Calculated properties

Crystal, Symmetry, Case, Functional, Remark, Result, expt.
Ba2Mg4CoPt, C2/m, 2 + 2 superlattice, DFT (PBEsol), -, mass per unit volume 5.164 g/cm³; mean nearest-neighbor separation 2.829 Å; lattice parameter a 11.33 Å; b 4.380 Å; lattice parameter c 16.22 Å; conventional-cell β 90.03 degrees, -
Cd2Zn2SSeTe2, P-4, 2:2 superlattice, TM, doubtful: it includes the strain energy of another functional's geometry, E_f -0.5 eV atom⁻¹, -
SrAsH, R3m, -, DFT (r2SCAN), -, bulk modulus B 37 GPa, -
SnAgPd2, Fm-3m, -, DFT (PBEsol), -, calculated bandgap 0.0 eV, -
Ag6Cu4ScZr, Pmm2, 1:1 superlattice, MACE-MPA-0 (machine-learned potential), -, E_f -0.1 eV atom⁻¹, -
MgZnO2, P3m1, 1 + 1 superlattice, rigid-ion Morse (force field), -, volume per atom 12 Å3/atom, -
SnVO4, P-421m, 2:2 superlattice, AM05, -, maximum atom-resolved spin moment 0.977 μB, -
TaS2, R-3m, -, rev-vdW-DF2, -, calculated bandgap 0.0 eV, -
Bi2Ga2SeS, P2/m, 2:2 superlattice, MS0, -, directionally averaged hole effective mass (harmonic mean) 0.185 m_e, -
Ir2Ru3Cu3, P-6m2, 1:1 superlattice, PET-OMAD-S (machine-learned potential), -, θD from the mean sound velocity 368.0 K, -
IrRuLaAsSi, P4mm, 2:2 superlattice, optB88-vdW, doubtful: it includes the strain energy of another functional's geometry, E_f -0.8 eV atom⁻¹, -
LiSrP, P-6m2, -, hybrid DFT (HSE06), -, bulk modulus B 46 GPa, -
AuTaZr2, P4/mmm, -, RPA@r²SCAN, -, E_f -0.2 eV atom⁻¹, -
CdSiP2 chalcopyrite, -, -, hybrid DFT (HSE06), -, lattice parameter a 5.691 Å; lattice parameter c 10.47 Å; mass per unit volume 3.964 g/cm³; mean nearest-neighbor separation 2.331 Å; P–neighbour distance averaged over the 4 closest atoms 2.410 Å, "a = 5.678 Å, density 3.97 g/cm³ (298 K, pycnometry)"
Te2As2S, -, "free-standing 2D crystal, 2L, parallel, top-layer Te over bottom-layer As", r²SCAN+D3(BJ), -, conduction band minimum below the vacuum level 3.9 eV, -
AlCuNiZr, P-3m1, -, MGGAC, -, density of states within about 0.4 eV of the Fermi energy 0.494 states/eV per atom, -